Cu$_3$Ag$_6$Pd$_3$Sn$_4$ (No. 8); SevenNet-0 (machine-learned potential); polycrystalline shear wave velocity 1.308 km/s; Debye temperature derived from elastic moduli 170.8 K
BaSrGa$_6$AlIn (No. 44); PET-OMat-S (machine-learned potential); polycrystalline shear wave velocity 1.950 km/s; Debye temperature derived from elastic moduli 225.7 K
Li2SiGe3As6 (P1); PET-MAD-S 1.6 (machine-learned potential); polycrystalline shear wave velocity 2.421 km/s; Debye temperature derived from elastic moduli 283.6 K
Mg2CdHgZn2Te6 (C2); PET-OMat-S (machine-learned potential); polycrystalline shear wave velocity 1.701 km/s; Debye temperature derived from elastic moduli 176.0 K
Sr$_4$Po$_3$S (No. 221); hybrid DFT (HSE06); polycrystalline shear wave velocity 1.950 km/s; Debye temperature derived from elastic moduli 192.7 K
Al$_4$AsP$_3$ (No. 221); SevenNet-0 (machine-learned potential); polycrystalline shear wave velocity 4.138 km/s; Debye temperature derived from elastic moduli 534.7 K
Ti4Zn2AlGa5 (Cm); PET-OMAD-S (machine-learned potential); polycrystalline shear wave velocity 3.269 km/s; Debye temperature derived from elastic moduli 437.7 K
NbTaMo7 (Fmm2); SevenNet-l3i5 (machine-learned potential); polycrystalline shear wave velocity 2.060 km/s; Debye temperature derived from elastic moduli 273.9 K
AgAlSiTeSe$_3$ (No. 1); MACE-MPA-0 (machine-learned potential); polycrystalline shear wave velocity 1.886 km/s; Debye temperature derived from elastic moduli 208.4 K
U$_2$CoPtSn (No. 26); SevenNet-0 (machine-learned potential) (remark: doubtful: it relaxed to a cell whose proportions differ from the given one's by over 8%); polycrystalline shear wave velocity 1.426 km/s; Debye temperature derived from elastic moduli 178.4 K
In2AlGaP2As2 (P2); PET-OMAD-S (machine-learned potential); polycrystalline shear wave velocity 2.604 km/s; Debye temperature derived from elastic moduli 299.8 K
Cu$_2$NiAu$_3$Ag$_3$In$_6$ (No. 146); PET-OMat-S (machine-learned potential); polycrystalline shear wave velocity 1.246 km/s; Debye temperature derived from elastic moduli 154.9 K
ScAgZn$_4$ (No. 186); PET-OMat-S (machine-learned potential); polycrystalline shear wave velocity 1.825 km/s; Debye temperature derived from elastic moduli 241.0 K
Ta3VO10 (P1); CHGNet 0.3.0 (machine-learned potential); polycrystalline shear wave velocity 2.391 km/s; Debye temperature derived from elastic moduli 346.5 K
Zn$_4$Se$_2$STe (No. 121); DFT (PBEsol); polycrystalline shear wave velocity 2.337 km/s; Debye temperature derived from elastic moduli 274.6 K
WFe$_5$Al$_4$ (No. 123); DFT (PBEsol); polycrystalline shear wave velocity 3.593 km/s; Debye temperature derived from elastic moduli 523.8 K
ZnCdSn$_2$O$_6$ (No. 146); DFT (r2SCAN); polycrystalline shear wave velocity 3.361 km/s; Debye temperature derived from elastic moduli 490.7 K
In$_2$GaBNP$_3$ (No. 1); MACE-MPA-0 (machine-learned potential); polycrystalline shear wave velocity 2.312 km/s; Debye temperature derived from elastic moduli 294.9 K
Ag$_4$TiSiTe$_6$ (No. 8); SevenNet-0 (machine-learned potential); polycrystalline shear wave velocity 1.215 km/s; Debye temperature derived from elastic moduli 129.1 K
Ti$_4$CuNiAl$_6$ (No. 164); EAM (force field) (remark: doubtful: it relaxed to a cell whose proportions differ from the given one's by over 8%); polycrystalline shear wave velocity 2.367 km/s; Debye temperature derived from elastic moduli 315.0 K
ZrPtNi$_2$Pd$_2$ (No. 44); HISS; polycrystalline shear wave velocity 2.594 km/s; Debye temperature derived from elastic moduli 356.9 K
Cd3HgS2SeTe (Amm2); PET-OMat-S (machine-learned potential); polycrystalline shear wave velocity 1.552 km/s; Debye temperature derived from elastic moduli 167.9 K
Hf$_3$TiMn$_3$Ir (No. 47); SevenNet-0 (machine-learned potential); polycrystalline shear wave velocity 1.790 km/s; Debye temperature derived from elastic moduli 241.7 K
Li$_2$TlCl$_3$ (No. 71); vdW-DF-C09; polycrystalline shear wave velocity 1.892 km/s; Debye temperature derived from elastic moduli 223.4 K
In$_2$AlBSb$_4$ (No. 8); DFT (PBEsol); polycrystalline shear wave velocity 2.188 km/s; Debye temperature derived from elastic moduli 237.6 K
CrAg8 (I4/mmm); DFT (PBEsol); polycrystalline shear wave velocity 1.867 km/s; Debye temperature derived from elastic moduli 245.7 K
La$_4$B$_2$O$_2$N$_3$ (No. 8); SevenNet-l3i5 (machine-learned potential); polycrystalline shear wave velocity 2.714 km/s; Debye temperature derived from elastic moduli 369.7 K
Mg2Zn8Se2TeS7 (Pm); SevenNet-l3i5 (machine-learned potential); polycrystalline shear wave velocity 2.354 km/s; Debye temperature derived from elastic moduli 279.0 K
AgPt3Cu2Al10 (Amm2); EAM (force field); polycrystalline shear wave velocity 2.495 km/s; Debye temperature derived from elastic moduli 335.7 K
MnFe$_3$Al$_2$B$_4$ (No. 8); SevenNet-l3i5 (machine-learned potential); polycrystalline shear wave velocity 4.023 km/s; Debye temperature derived from elastic moduli 640.0 K
Ba$_2$La$_2$Si$_3$Ge (No. 8); MACE-MPA-0 (machine-learned potential); polycrystalline shear wave velocity 2.234 km/s; Debye temperature derived from elastic moduli 239.7 K
Ru$_6$Co$_8$CuAg (No. 1); PET-OMat-S (machine-learned potential); polycrystalline shear wave velocity 2.925 km/s; Debye temperature derived from elastic moduli 418.6 K